DFT results

PET-MAD-S 1.6 (machine-learned potential) run on SnSi5 [Amm2] finished: ΔEf = 0.10 eV/atom
GGA-PBE run on CdZn3Se2STe [Cmm2] finished: ΔEf = -0.61 eV/atom